Within DFT-r2SCAN, ordered Cd0.8Zn0.2Se0.1S0.7Te0.2 (space group #5) is found to have a harmonic mean of the directional hole effective masses of 0.612 m_0 and an E_mix (ref. Cd4ZnS4Te and Cd4ZnSe4Te, both Imm2) of 1.057 meV/atom.